Computed values

r²SCAN run on La2CdO4 (lanthanum cadmium oxide) (space group No. 12) finished: electron density of states mass = 0.70 m_e, effective density of conduction states at 300 K = 1.5e+19 per cm³, distance to the next conduction band = 1.62 eV, hole mass = 3.5 m_e, hole density of states mass = 6.6 m_e, effective density of valence states at 300 K = 4.3e+20 per cm³
r2SCAN+rVV10 run on KNpH2Br8 (space group No. 2) finished: electron density of states mass = 4.5 m_e, effective density of conduction states at 300 K = 2.4e+20 per cm³, distance to the next conduction band of its spin = 0.01 eV, distance to the conduction bottom of the other spin = 0.01 eV, hole mass = 46 m_e, hole density of states mass = 10 m_e
r²SCAN run on Na6H5Cl (space group C2/m) finished: electron density of states mass = 1.1 m_e, effective density of conduction states at 300 K = 2.7e+19 per cm³, distance to the next conduction band = 0.54 eV, hole mass = 2.4 m_e, hole density of states mass = 5.3 m_e, effective density of valence states at 300 K = 3e+20 per cm³
r²SCAN run on CuAlS2 (space group P-4m2) finished: electron density of states mass = 0.27 m_e, effective density of conduction states at 300 K = 3.5e+18 per cm³, distance to the next conduction band = 0.34 eV, hole mass = 1.2 m_e, hole density of states mass = 2.1 m_e, effective density of valence states at 300 K = 7.8e+19 per cm³; vs experiment: CuAlS2 (I-42d): hole mass = 1.1 m_e (single crystal, heavy holes, topmost valence band V1, from exciton translation mass 1.0-1.3, exciton reflectivity analysis)
r2SCAN+rVV10 run on Ba6Rh2AsI3 (space group C2/m) finished: electron density of states mass = 2.8 m_e, effective density of conduction states at 300 K = 1.1e+20 per cm³, distance to the next conduction band = 0.35 eV, hole mass = 3.5 m_e, hole density of states mass = 4.7 m_e, effective density of valence states at 300 K = 2.6e+20 per cm³
r²SCAN run on Bi5Ru2O12 (bismuth ruthenium oxide) (space group No. 12) finished: electron density of states mass = 3.7 m_e, effective density of conduction states at 300 K = 1.8e+20 per cm³, distance to the next conduction band of its spin = 0.11 eV, hole mass = 2.4 m_e, hole density of states mass = 4.9 m_e, effective density of valence states at 300 K = 2.7e+20 per cm³
r²SCAN run on YScSi4CN6 (space group No. 186) finished: electron density of states mass = 2.2 m_e, effective density of conduction states at 300 K = 8.3e+19 per cm³, distance to the next conduction band = 0.00 eV, hole mass = 0.76 m_e, hole density of states mass = 0.99 m_e, effective density of valence states at 300 K = 2.5e+19 per cm³
r2SCAN+U run on CaFeF4 (calcium iron fluoride) (space group No. 140) finished: electron density of states mass = 4.6 m_e, effective density of conduction states at 300 K = 2.5e+20 per cm³, distance to the next conduction band of its spin = 0.32 eV, hole density of states mass = 33 m_e, effective density of valence states at 300 K = 4.8e+21 per cm³, distance to the next valence band of its spin = 1.33 eV
r²SCAN run on CuCrTiS4 (space group P2) finished: electron density of states mass = 4.0 m_e, effective density of conduction states at 300 K = 2e+20 per cm³, distance to the next conduction band of its spin = 0.00 eV, hole mass = 0.75 m_e, hole density of states mass = 1.1 m_e, effective density of valence states at 300 K = 3.1e+19 per cm³
r²SCAN run on RbYBe2F8 (rubidium yttrium beryllium fluoride) (space group No. 12) finished: electron density of states mass = 0.70 m_e, effective density of conduction states at 300 K = 1.5e+19 per cm³, distance to the next conduction band = 0.58 eV, hole mass = 32 m_e, hole density of states mass = 26 m_e, effective density of valence states at 300 K = 3.2e+21 per cm³
r2SCAN+rVV10 run on CsK2AsS4 (space group No. 121) finished: electron density of states mass = 0.93 m_e, effective density of conduction states at 300 K = 2.2e+19 per cm³, distance to the next conduction band = 2.14 eV, hole mass = 5.4 m_e, hole density of states mass = 7.5 m_e, effective density of valence states at 300 K = 5.2e+20 per cm³
r2SCAN+U run on SrV2F6 (strontium vanadium fluoride) (space group No. 162) finished: electron density of states mass = 0.56 m_e, effective density of conduction states at 300 K = 1.1e+19 per cm³, distance to the next conduction band of its spin = 1.43 eV, distance to the next valence band of its spin = 0.00 eV
r2SCAN+rVV10 run on C5H16ClN2O4PPd (space group No. 2) finished: electron density of states mass = 7.8 m_e, effective density of conduction states at 300 K = 5.4e+20 per cm³, distance to the next conduction band = 0.01 eV, hole mass = 14 m_e, hole density of states mass = 9.3 m_e, effective density of valence states at 300 K = 7.1e+20 per cm³
r²SCAN run on CaLaMgNbO6 (space group No. 8) finished: electron density of states mass = 5.3 m_e, effective density of conduction states at 300 K = 3.1e+20 per cm³, distance to the next conduction band = 0.13 eV, hole mass = 3.3 m_e, hole density of states mass = 9.5 m_e, effective density of valence states at 300 K = 7.3e+20 per cm³
r2SCAN+rVV10 run on C18H36N8O8S2 (space group No. 2) finished: electron density of states mass = 4.4 m_e, effective density of conduction states at 300 K = 2.3e+20 per cm³, distance to the next conduction band = 0.27 eV, hole mass = 11 m_e, hole density of states mass = 11 m_e, effective density of valence states at 300 K = 9.1e+20 per cm³
r2SCAN+U run on MnGa4O8 (space group C2/m) finished: electron density of states mass = 9.7 m_e, effective density of conduction states at 300 K = 7.6e+20 per cm³, distance to the next conduction band of its spin = 0.94 eV, distance to the conduction bottom of the other spin = 0.89 eV, hole mass = 5.6 m_e, hole density of states mass = 7.4 m_e